Q: What does PBE give for the (100) surface of PtNiGe2 in Pmn21 (3.6 Å film)?
A: The mean distance to the nearest neighbour is 2.492 Å, the distance between the film's outermost nuclei is 2.808 Å and the shortest distance between two atoms is 2.492 Å.

Q: What does WC give for the (010) surface of CaSb2 in P21/m (6.4 Å film) (remark: doubtful)?
A: The density of states within about 0.2 eV of the Fermi level is 0.805 states/eV per atom.

Task: estimate the PBE+D3(BJ) result for a neutral vacant cadmium site (VCd) in BaCdPF in P4/nmm (32 atoms/cell) (remark: doubtful: the moment doesn't fit the electron count, so bands are partly filled on this k-mesh).
Answer: net spin moment of the cell 0.659 μB and largest spin moment on one atom 0.088 μB

Task: estimate the PBE result for ordered Ga0.8Al0.2P in Imm2.
Answer: theoretical widest gap near the Fermi level 1.689 eV and theoretical gap between filled and empty levels 1.689 eV